DFT results

We ran rev-vdW-DF2//r²SCAN+rVV10 on the etch step (*O)2SiF2 + HCl(g) → (*O)SiClF2 + *OH (HCl breaking the Si-O back bond) on α-quartz SiO2(0001) with 9.7 F per nm² (1.44 nm² cell) (remark: not checked against measurements) and found that its adsorption energy ΔE_ads of the unreacted species (more negative = more strongly bound) is -0.17 eV, its energy of reaction (infinitely separated reactants to product) is 0.60 eV and its ΔE_rxn (separated reactants → product, best site found) is 0.16 eV. When a Zn atom (bonded to 5 O; 2.98 Å from the defect) at interstitial H (charge +1; as a hydroxyl; nearest metals Zn at 2.5 Å, Zn at 2.6 Å, In at 2.6 Å, In at 2.6 Å and Zn at 2.8 Å) in amorphous In-Zn oxide (In:Zn = 1:2) is calculated with r2SCAN (remark: such values missed their lab check; a learned potential made the glass), the nuclear quadrupole coupling constant C_Q of ⁶⁷Zn is -15.9 MHz and the electric-field-gradient (EFG) asymmetry η is 0.33. We ran r2SCAN on a Zn atom (bonded to 4 O; 2.88 Å from the defect) at interstitial H (charge -1; as a hydroxyl; nearest metals Zn at 2.5 Å, Zn at 2.5 Å, Zn at 2.6 Å, Ga at 2.7 Å and In at 2.8 Å) in non-crystalline In–Ga–Zn oxide with [In]:[Ga]:[Zn] = 1:1:2 (remark: such values missed their lab check; a learned potential made the glass; metals trap two of the electrons, and in HSE06 such forms are almost never as stable as charge +1; includes a lasting rearrangement of the glass) and found that its nuclear quadrupole coupling constant C_Q of ⁶⁷Zn is -27.4 MHz and its electric-field-gradient (EFG) asymmetry η is 0.79. We ran CCSD(T)//ωB97X-D3(BJ) on the gas-phase reaction MoOF₄ + SiH₃N(CH₃)₂ → MoO(N(CH₃)₂)F₃ + SiH₃F (remark: not checked against measurements) and found that its H(products) − H(reactants) at 298 K is -91.9 kJ/mol. When the gas-phase reaction SnMe2(OMe)2 → SnMe2(OMe) + OMe is calculated with a collision-limit estimate on CCSD(T)//PBE0-D3(BJ) (remark: not checked against measurements), the upper bound on log10(k∞/s⁻¹) at 200 °C is -19.2, the upper bound on log10(k∞/s⁻¹) at 300 °C is -12.4 and the upper bound on log10(k∞/s⁻¹) at 400 °C is -7.7. We ran HSE06-D3//r²SCAN+rVV10 on adsorbed O₂ on a bare β-Si₃N₄ (0001) surface (molecular adsorption, coverage 0.67 nm⁻²) (remark: not checked against measurements; the surface is metastable, as it has a lower form; at best metastable, as a reacted form is lower in r2SCAN+rVV10) and found that its adsorbate binding energy Eb (more negative = stronger binding) is -1.10 eV. When nickel adatom on free-standing single-layer 1T-HfS₂ is calculated with dielectric-dependent range-separated hybrid r²SCAN (remark: depends on the cell's size; such values missed their lab check), the acceptor level (1-/0) above Ev is 2.74 eV, the acceptor level (1-/0) below Ec is 0.32 eV and the (0/-1) charge transition level relative to the vacuum level is -4.76 eV. We ran PBE0-D3(BJ) on r²SCAN+rVV10 geometries on the reaction Si-O + H2O → Si-OH + H-O of one molecule with one Si-O bond in silicon oxycarbide (amorphous, 9 at% C, 0 at% H, model formula Si₄₂C₁₀O₆₄) (site selected as typical, Si–O distance 1.61 Å, first shell of 4 O for the attacked Si and 2 Si for the leaving O, Si–O–Si = 129°) (remark: barely checked against measurements; the glass is a bond-switching model; probably about 0.2 eV too low, to judge by coupled cluster on molecules; the attacked bond doesn't fully break) and found that its ETS (vs. free gas + empty glass) is 1.39 eV and its ETS − E(lowest state of the molecule beside the bond) is 1.79 eV. We ran r²SCAN ΔSCF on an In atom (neighbours O at 2.05, 2.09, 2.13 and 2.26 Å; nearest metal Ga at 3.19 Å; 2.76 Å from the defect) at an O vacancy (charge +2; the missing O was bonded to 1 In and 2 Ga; nearest metals Ga at 2.4 Å, Zn at 2.7 Å, Ga at 2.7 Å, In at 2.8 Å and Zn at 2.8 Å) in amorphous InGaZnO₄ cooled from the melt at 3 K/ps (remark: not checked against measurements; a learned potential made the glass; without the cell's charged background, about 0.2 eV higher per unit of positive charge) and found that its In 3d binding energy relative to the average for indium in the defect-free film is 0.94 eV. When gaseous Nb(SiH3)Cl4⁻ (doublet, anion of: tetrachloro(silyl)niobium) is calculated with ωB97X-D3(BJ), the largest ∠Cl–Nb–Si is 112 °. We ran r²SCAN on HSE06 geometries on N in an interstitial position in monoclinic ordered Hf₀.₅Zr₀.₅O₂ (Pc) (polar orthorhombic phase, Hf and Zr in alternate (001) planes, charge -2, spin 1/2, about C1 symmetry, nucleus: Zr with 7 O at 2.08 to 2.49 Å and 1 N at 2.27 Å, 2.27 Å from the atom with the most spin) (remark: this charge is never the stable one; the isotropic part is numerically unsure by about 3 MHz; the isotropic part lacks core polarization; in a test radical the isotropic part was over 25% off the all-electron value) and found that its isotropic ⁹¹Zr HFCC is 9.02 MHz. We ran scalar-relativistic MP2 on an isolated pair of neutral Ca and Sr atoms (lowest electronic state found, relative to the separate atoms) (remark: not checked against measurements) and found that its interaction energy at a separation of 0.4 Å is 2641.3 eV, its interaction energy at a separation of 0.45 Å is 1869.3 eV, its interaction energy at a separation of 0.5 Å is 1366.2 eV, its interaction energy at a separation of 0.6 Å is 796.6 eV, its interaction energy at a separation of 0.7 Å is 501.3 eV and its interaction energy at a separation of 0.8 Å is 325.4 eV. We ran r²SCAN+rVV10 on polar orthorhombic (Pca21) HfO2 with Y on 6.25% of the cation sites and compensating vacancies on 1.56% of the O sites ((111) film at +3% biaxial strain, one quasi-random Hf30Y2O63 cell, single domain, axis 1 the long one and 3 along the polarization as counted from fluorite) (remark: not checked against measurements) and found that its elastic constant C11 is 213 GPa, its elastic constant C22 is 353 GPa, its elastic constant C33 is 356 GPa, its elastic constant C23 is 93 GPa, its elastic constant C13 is 39 GPa and its elastic constant C12 is 62 GPa. When NH2 adsorbed on hydroxylated β-Ga2O3(010), with 5.8 terminal OH and 5.8 bridging OH per nm² (coverage 0.73 per nm², intact) is calculated with r²SCAN+rVV10 (remark: not checked against measurements), the adsorbate binding energy Eb (more negative = stronger binding) is -0.93 eV. When the conversion of adsorbed CHCHCHCHCHO and adsorbed oxygen into adsorbed CHCHCHCCHO and adsorbed OH on Ir(111) is calculated with harmonic transition-state theory on rev-vdW-DF2 (remark: this method missed its lab check on barriers), the lg(kf/s⁻¹) at 200 °C, site-normalised, unit coverages is 1.9, the lg(kf/s⁻¹) at 300 °C, site-normalised, unit coverages is 3.9, the lg(kf/s⁻¹) at 400 °C, site-normalised, unit coverages is 5.4 and the log10 of the reverse rate constant in s⁻¹ at 300 °C, per site at unit coverages is 3.5. When a single adatom of Ru on W(110) with one quarter of its top-layer sites taken by Zr is calculated with r²SCAN+rVV10 (remark: the added element's arrangement is assumed), the distance to the closest W atom at the energetically most favorable site is 2.43 Å, the height h at the preferred adsorption site, above the top atom of the clean surface is 1.47 Å, the net Bader charge at the lowest-energy adsorption site is -0.81 e and the adatom local spin magnetic moment, magnitude, by Hirshfeld analysis at the energetically most favourable site is 0.00 Bohr magnetons. We ran harmonic transition-state theory on r²SCAN+rVV10//rev-vdW-DF2 on AlH₃Cl* dissociation to AlH₂Cl* + H* at the (110) surface of molybdenum (remark: the same calculation in rev-vdW-DF2 missed its lab check on barriers; a bond is so stretched that an adsorbate may be little more than its pieces; the program warned about an electronic state; the barrier may be too low, as DFT didn't follow the whole path) and found that its log10(kf/s⁻¹) at 200 °C is 8.4, its log10(kf/s⁻¹) at 300 °C is 9.2 and its log10(kf/s⁻¹) at 400 °C is 9.8. We ran LDA on r²SCAN+rVV10 geometries on an isolated slab with 4 metal-atom layers built from bulk ferroelectric Pca21 HfO₂ in the (001) orientation (polarization along c, per 26 Å² cell: 2 H₂O on each side, 1 H⁺ removed from the positive side and added to the negative side) (remark: not checked against measurements; rough, as the bare film leaves this phase) and found that its reaction energy ΔE_rxn for H₂O uptake (per cell, bare-film reference, negative if downhill) is -8.633 eV. When the reaction HF(g) → HF(surface, split or whole) on HF-treated bixbyite Y₂O₃(111) (bare before treatment, 1.5 HF/nm² adsorbed) (A = 1.94 nm² per surface cell) is calculated with RPBE//r²SCAN+rVV10 (remark: not checked against measurements), the average reaction energy from zero to this coverage is -2.41 eV and the avg. reaction energy, initial coverage 0.5 nm⁻², final coverage as stated is -2.38 eV. When a vacancy of O in MgO (Fm-3m) (charge +2, atom: O with 6 Mg at 2.06 to 2.19 Å, 2.9 Å from the defect) is calculated with PBEsol ΔSCF on r²SCAN geometries (remark: such values missed their lab check), the O 1s BE shift vs. pristine crystal is 0.85 eV. When Cl on S's site in free-standing monolayer MoS2 (2H) under 2% biaxial compression is calculated with r²SCAN+rVV10 (remark: a lower bound, as the guest's own compounds aren't counted; not checked against measurements), the formation energy of the neutral defect under Mo-rich conditions, with μ_Cl referenced to Cl₂ gas is -0.31 eV and the formation energy of the neutral defect under S-rich conditions, with μ_Cl referenced to Cl₂ gas is 1.06 eV. When gaseous OsOF3 (name: trifluorooxoosmium) is calculated with binary-encounter-Bethe (BEB) theory on Hartree-Fock orbitals with an ωB97M-V threshold (remark: not checked against measurements; Hartree-Fock's electronic state may differ from DFT's), the Maxwell-averaged electron ionisation rate coefficient ⟨σv⟩ at Te = 2 eV is 2.6e-17 m³/s, the Maxwell-averaged electron ionisation rate coefficient ⟨σv⟩ at Te = 3 eV is 3.5e-16 m³/s, the Maxwell-averaged electron ionisation rate coefficient ⟨σv⟩ at Te = 5 eV is 3.8e-15 m³/s and the Maxwell-averaged electron ionisation rate coefficient ⟨σv⟩ at Te = 10 eV is 3.1e-14 m³/s. We ran PBE0-D3(BJ)//ωB97X-D3(BJ) on gaseous InCl2(Me-amd) (name: dichloro(N,N'-dimethylacetamidinato)indium) (remark: not checked against measurements) and found that its vertical ionization energy is 8.35 eV, its first adiabatic ionization energy is 7.96 eV, its adiabatic EA is 1.09 eV and its anion VDE is 2.48 eV. We ran binary-encounter-Bethe (BEB) theory on Hartree-Fock orbitals with an ωB97M-V threshold on gaseous AlFI2 (name: fluorodiiodoaluminium) (remark: not checked against measurements) and found that its total electron-impact ionization cross section at 100 eV is 12.0 Å², its total electron-impact ionization cross section at 200 eV is 9.02 Å², its total electron-impact ionization cross section at 500 eV is 5.10 Å² and its total electron-impact ionization cross section at 1000 eV is 3.05 Å². When the gas-phase dissociative electron attachment e⁻ + LaCl2(SMe) → LaCl2⁻ + SMe is calculated with B2GP-PLYP-D3(BJ)//ωB97X-D3(BJ) (remark: not checked against measurements), the thermochemical threshold at 0 K is 2.46 eV. We ran B2GP-PLYP-D3(BJ)//ωB97X-D3(BJ) on the gas-phase ion-pair formation e⁻ + GeF4(NMe3) → GeF4⁻ + NMe3⁺ + e⁻ (remark: not checked against measurements) and found that its thermochemical threshold at 0 K is 7.34 eV. When the band of the symmetric C-H stretch of CH3 bonded to Si (3 modes per cell) at the reacting site after the step Si-H* + SiMe3Cl → Si-SiMe3* + HCl on Si(100)-(2×1) with the dangling bond of each dimer atom saturated by H (A_cell = 1.2 nm²) is calculated with PBEsol (remark: not checked against measurements; the product may have lower forms; rough, from few k-points), the IR intensity per cell summed over both in-plane directions is 6.4 km/mol. We ran r2SCAN on the Σ33 (714)[11-2] symmetric tilt grain boundary in fcc Cu and found that its minimum Cu–Cu separation is 2.24 Å. We ran RPBE//rev-vdW-DF2 on surface-bound SiCl₂I on (210)-oriented TiSi (silicon termination, axial lengths b < c < a) (remark: the same calculation in rev-vdW-DF2 missed its lab check; some starts fell apart, so it may be short-lived) and found that its formation energy ΔEf with respect to gaseous HCl, SiH₄, HI and H₂ is -2.74 eV. When Co(0001) with adsorbed CH₂NH is calculated with rev-vdW-DF2 (remark: this method missed its lab check), the adsorption energy ΔE_ads (exothermic negative) is -1.53 eV and the formation energy (gas-phase references: CH₄, NH₃, H₂) is 0.87 eV. When Pt2Al (Pnma) (r2SCAN structure, axes b < a < c) is calculated with LAK + Boltzmann transport with a constant mean free path (remark: not checked against measurements), the [ρ(B) − ρ(0)]/ρ(0) (orbital, B ⊥ J, mean of three axes, Bλ = 100 T nm) is 1.4 %, the [ρ(B) − ρ(0)]/ρ(0) (orbital, B ⊥ J, mean of three axes, Bλ = 1000 T nm) is 45 %, the orbital LMR at B × MFP = 100 T nm (mean of three axes) is 0.86 % and the orbital LMR at B × MFP = 1000 T nm (mean of three axes) is 22 %. We ran optB88-vdW//rev-vdW-DF2 on the reaction Al(C2H5)Cl* → Al(C2H5)* + Cl* on Al-terminated RuAl(100) (remark: the same calculation in rev-vdW-DF2 missed its lab check) and found that its forward barrier Ea,fwd, referenced to the adsorbed reactant is 0.55 eV.